Calculated properties

Calculations on the (100) tetragonal Cu8Se surface (I4/mmm, no. 139) (3.9 Å thick film) with LDA (remark: doubtful) yield a density of states within about 0.2 eV of the Fermi level of 0.257 states/eV per atom.
Calculations on triclinic ScAgH4Cr2O10 (P-1, no. 2) with AM05 yield a theoretical widest gap near the Fermi level of 1.624 eV and a theoretical gap between filled and empty levels of 1.624 eV.
Calculations on the (100) triclinic CsSnSe3 surface (P-1, no. 2) (5.9 Å thick film) with HSE yield a theoretical smallest direct gap of 2.475 eV.
Calculations on the (11-20) surface of Cs3GaF6 (R-3) (10.1 Å film) with GGA-PBEsol (remark: doubtful: the cells may differ in a second way, such as a distortion that only some of them made, so their differences needn't come from the stated change) yield an electron affinity of 1.69 eV.
With r²SCAN, we obtain for the (11-20) hexagonal MnPtGe surface (P-6m2, no. 187) (10.6 Å thick film) a density of states within about 0.2 eV of the Fermi level of 0.405 states/eV per atom, a spin polarisation near the Fermi level of -19.12 % and a largest spin moment on one atom of 4.103 μB.
With BEEF-vdW, we obtain for a neutral O interstitial in AuAg12Sn6 (R-3) (38-atom cell) a density of states within about 0.4 eV of the Fermi level of 0.337 states/eV per atom.
Calculations on rhodium-site silver in cubic Rh3Pt (Pm-3m, no. 221) (site fraction 1/24) with GGA-PBEsol yield a density of states within about 0.4 eV of the Fermi level of 1.485 states/eV per atom.
With TASK, we obtain for a neutral Sb vacancy (site 2 of 4) in Al3PSb2 (P3m1) (36-atom cell) a theoretical widest gap near the Fermi level of 0.430 eV and a theoretical gap between filled and empty levels of 0.000 eV.
With MACE-MPA-0 (machine-learned potential), we obtain for rhombohedral Fe3Ga2 (R-3m, no. 166) a bulk modulus of 114 GPa.
With MS-PBEl, we obtain for the (100) orthorhombic Ba2CuO3 surface (Immm, no. 71) (9.4 Å thick film) a theoretical band gap of 0.00 eV.
Calculations on the (010) monoclinic InAl2P3 surface (Cc, no. 9) (11.9 Å thick film) with r²SCAN yield a theoretical smallest direct gap of 2.004 eV.
Calculations on silicon-site indium (site 1 of 2) in trigonal HfWSi2C4 (P3m1, no. 156) (site fraction 1/8) with r²SCAN+SOC yield a substitution energy of 2.57 eV.